Simulation summary

compound & symmetry & system & method & result \\
\hline
HfCoAs & F-43m & (100) surface, no spin & DFT (r2SCAN) & E$_{surf}$ 2.2 J m-2 \\
rhombohedral Fe$_8$Sb$_2$O$_{15}$ & R32 & - & r2SCAN+U & enthalpy of formation -1.6 eV/atom \\
MoAlGe & Fdd2 & - & DFT (r2SCAN) & enthalpy of formation -0.3 eV/atom \\
tetragonal CsTi$_4$Mo$_6$In$_4$ & P4/mmm & - & DFT-PBEsol & volume per atom 22 Å³ per atom \\